Formula  Space group  Method  Result  expt.
Cu2Mg2Se2S  R3m, #160  HSEsol  computed energy gap 1.94 eV  -
NdBi2O4I  P4/mmm, #123  DFT (PBE)  density 7.91 g/cm3; energy above the convex hull of competing phases -66 meV/atom  -
Mn2SeS  P-6m2, #187  a study of an altermagnet's splitting in HSE06 (with r²SCAN+rVV10's k-mesh correction)  mean AM spin splitting at the HSE06 level 0.330 eV  -
Mn5O8  C2/m, #12  r²SCAN+U  density 4.86 g/cm3; energy above the convex hull of competing phases -6 meV/atom  density 4.85 g/cm³ (monoclinic, 293 K)